Computed values

[r²SCAN] K2O12Os3U (C2, #5), 189Os Mössbauer resonance: average Mössbauer isomer shift with respect to the iridium-189 source = -0.35 mm/s
[r2SCAN+rVV10] As2La2Rh (P63/mmc, #194): Rh–As nearest-neighbor distance = 2.47 angstrom, La–As nearest-neighbor distance = 3.07 angstrom
[r²SCAN] BaAg2TiO4 (I222): electron occupation of the 2p subshell per oxygen atom = 5.0, occupied O 2p band centre relative to the VBM = -3.70 eV
[r2SCAN+U] CoCsHO10P3 (C2, #5): average volume per atom = 14.6 A^3/atom
[r2SCAN+U+rVV10] CsRbFe2I8 (C2/m): electron occupation of the 5p subshell per iodine atom = 5.5, occupied I 5p band centre relative to the VBM = -1.33 eV
[r²SCAN] Mn5P3Zr (P21/m, #11): DOS at E_F = 0.45 per eV per atom
[r²SCAN] LaMn4Si4Y3 (P4mm, #99): electron occupation of the 3d subshell per manganese atom = 5.6, band center ε_3d − E_F of occupied Mn states = -3.33 eV, electron occupation of the 3p subshell per silicon atom = 3.4, band center ε_3p − E_F of occupied Si states = -2.83 eV
[r2SCAN+rVV10] C3H6Cl4CuN2O (P21/c): compression modulus = 18 GPa
[r²SCAN] Au2LaSn (Fm-3m, #225): compression modulus = 86 GPa
[r2SCAN+U] MnNi2O24P6V3 (P1, #1): P–O nearest-neighbor distance = 1.49 angstrom, V–O nearest-neighbor distance = 1.81 angstrom, Mn–O nearest-neighbor distance = 1.88 angstrom, Ni–O nearest-neighbor distance = 2.04 angstrom
[r2SCAN+rVV10] C14H14AgN5O2 (P2/c, #13): average volume per atom = 9.8 A^3/atom
[r²SCAN] Cu3MgTe4 (P-43m): DOS at E_F = 0.60 per eV per atom
[r²SCAN] Hf3Al (P63/mmc): G = 61.1 GPa, Young modulus = 155 GPa, Poisson's coefficient ν = 0.27, mass density = 11.5 g/cc, bulk modulus −V(∂P/∂V) = 113 GPa, universal anisotropy index (5G_V/G_R + K_V/K_R − 6) = 0.29
[r²SCAN] Au5Cu2Mn (Pbam, #55): net magnetic moment μ = 0.00 μ_B/atom
[r²SCAN] Ge2Sc3Zn4 (P-62m, #189): ρλ along the worst axis = 27.4 ×10⁻¹⁶ Ω m²
[r²SCAN] Ca2Ir12P7 (P-3): Im ε_inter at ħω = 0.5 eV = 38, Im ε_inter at ħω = 0.75 eV = 22, Im ε_inter at ħω = 1 eV = 22, Im ε_inter at ħω = 1.25 eV = 25, Im ε_inter at ħω = 1.5 eV = 19, Im ε_inter at ħω = 2 eV = 18